Crystal; Space group; System; Theory; Result
orthorhombic Al₅Ni₂IrRu; Pmm2, orthorhombic; -; DFT-PBEsol; "density of states within about 0.2 eV of the Fermi energy 0.732 states/eV per atom; spin polarization P close to the Fermi level -17.47 %; maximum local spin moment 0.730 μB"
hexagonal Pt₂Si; P6̄2m, hexagonal; (0001) biaxial strain, ε = +1.2%; DFT-PBEsol; "density of states within about 0.2 eV of the Fermi energy 0.193 states/eV per atom; elastic strain energy 1.877 meV/atom; mean in-plane stress (negative in compression) 2.101 GPa"